First-principles data

Crystal	Space group	System	Method	Remark	Result
ZrICl	P3m1	wavelength: 633, thickness: 10	PBE+D3, for the best-conducting or the mean polarisation	-	lowest plasmon energy (best-conducting or mean polarization) 2.08 eV
Pb2NbMoS4	P-6m2	-	r²SCAN, for the best-conducting or the mean polarisation	-	lowest plasmon energy (best-conducting or mean polarization) 18.95 eV
Ca₂In	Pnma	-	r²SCAN+rVV10, for the best-conducting or the mean polarisation	above a zero of ε1 at 0.79 eV that is too damped to count	lowest plasmon energy (best-conducting or mean polarization) 10.82 eV
KTiO₂	R3̄m	wavelength: 633, thickness: 10	PBEsol, for the best-conducting or the mean polarisation	-	lowest plasmon energy (best-conducting or mean polarization) 2.04 eV; interband onset energy (interband ε₂ = 1, best-conducting or average polarisation) 0.64 eV